Computed values

Calculations on the silver gold selenide AgAuSe$_{3}$ [P2$_{1}$/m] with DFT-HSE06 yield a computed band gap of 0.00 eV.